We ran PET-OMat-S (machine-learned potential) on monoclinic Ca2GaSe4 [P2_1/c] and found that its ΔE_f is -1.30 eV per atom.
We ran DFT (PBEsol) on triclinic InPS2Se2 [P1] and found that its ΔE_f is -0.32 eV per atom.
When tetragonal Zr4RuCo [I422] is calculated with PET-OMat-S (machine-learned potential), the ΔE_f is -0.31 eV per atom.
When AuBiTe [C2/c] is calculated with rMS-RPBEl (remark: doubtful: it includes the strain energy of another functional's geometry), the ΔE_f is -0.14 eV per atom.
When tetragonal HfTi4MoSi4 [P4/m] is calculated with DFT (r2SCAN), the ΔE_f is -0.77 eV per atom.
We ran LAK on K3Mg2F7 [I4/mmm] (remark: doubtful: it includes the strain energy of another functional's geometry) and found that its ΔE_f is -3.58 eV per atom.
When rhombohedral Rh4Ga3Ge [R3] is calculated with DFT (PBEsol), the ΔE_f is -0.63 eV per atom.
When Ag2O [Imma] is calculated with DFT (r2SCAN) (remark: doubtful), the ΔE_f is -0.10 eV per atom. Measurements on Ag2O (Pn-3m) find a formation enthalpy of -31.05 kJ/mol (298.15 K).
When monoclinic BaKBiTe3 [P2_1/m] is calculated with SCAN+rVV10 (remark: doubtful: it includes the strain energy of another functional's geometry), the ΔE_f is -1.05 eV per atom.
When monoclinic Bi4SeSTe4 [Pm] is calculated with PET-OMAD-S+D3(BJ) (machine-learned potential), the ΔE_f is -0.27 eV per atom.
We ran DFT (PBEsol) on Ti3NbAlCo [Amm2] and found that its ΔE_f is -0.20 eV per atom.
We ran LAK on orthorhombic HfRh5 [Cmmm] (remark: doubtful: it includes the strain energy of another functional's geometry) and found that its ΔE_f is -0.46 eV per atom.
When orthorhombic Sc4CSeS [Imma] is calculated with DFT (PBEsol), the ΔE_f is -1.25 eV per atom.
When monoclinic ZnAlGaSe2Te2 [C2] is calculated with PET-OMat-S (machine-learned potential), the ΔE_f is -0.57 eV per atom.
When rhombohedral Rh3Ag2 [R-3m] is calculated with DFT (PBEsol), the ΔE_f is 0.11 eV per atom.
When tetragonal LaRuC2 [P4_1] is calculated with MS1 (remark: doubtful: it includes the strain energy of another functional's geometry), the ΔE_f is -0.13 eV per atom.
We ran MS1 on tetragonal Zr4WC4 [I4/m] and found that its ΔE_f is -0.67 eV per atom.
When cubic V7AlN2 [Fm-3m] is calculated with DFT (r2SCAN), the ΔE_f is -0.62 eV per atom.
We ran DFT (PBEsol) on tetragonal VCu2Ge [I4/mmm] and found that its ΔE_f is 0.05 eV per atom.
When monoclinic Zn2P2O7 (zinc pyrophosphate) [P2_1/c] is calculated with optB88-vdW (remark: doubtful: it includes the strain energy of another functional's geometry), the ΔE_f is -2.13 eV per atom. Measurements on Zn2P2O7 (C2/c) find a formation enthalpy of -600 kcal/mol, or -2.365 eV/atom (single crystal, 298.15 K).
When orthorhombic Ti3Ga3Al2 [Pmmm] is calculated with PET-OMAD-S (machine-learned potential), the ΔE_f is -0.46 eV per atom.
We ran DFT (r2SCAN) on trigonal AgScS2 [P3m1] and found that its ΔE_f is -1.45 eV per atom.
When MgBeSnPbP4 [Ama2] is calculated with DFT (PBEsol), the ΔE_f is -0.10 eV per atom.
We ran hybrid DFT (HSE06) on tetragonal Cs2SnClBr5 [I4mm] (remark: doubtful: it includes the strain energy of another functional's geometry) and found that its ΔE_f is -1.45 eV per atom.
We ran hybrid DFT (HSE06) on monoclinic In4GaN2As3 [Cm] (remark: doubtful: it includes the strain energy of another functional's geometry) and found that its ΔE_f is -0.05 eV per atom.
We ran hybrid DFT (HSE06) on rhombohedral In2BiTe [R-3m] and found that its ΔE_f is -0.15 eV per atom.
When hexagonal PtCu15 [P-6m2] is calculated with DFT (LDA) (remark: doubtful: it includes the strain energy of another functional's geometry), the ΔE_f is 0.00 eV per atom.
We ran PET-OMat-S (machine-learned potential) on Sr2ScAuS6 [Fm-3m] and found that its ΔE_f is -0.97 eV per atom.
When trigonal ZrN2O6F2 [P-3m1] is calculated with RPA@r2SCAN, the ΔE_f is -0.82 eV per atom.
We ran WC on ZnHfO3 [R-3] and found that its ΔE_f is -2.76 eV per atom.
We ran DFT (PBEsol) on hexagonal Ta2SiC [P6_3/mmc] and found that its ΔE_f is -0.61 eV per atom.
We ran RPA@r2SCAN on trigonal HfSnPtSe6 [P3m1] and found that its ΔE_f is -0.77 eV per atom.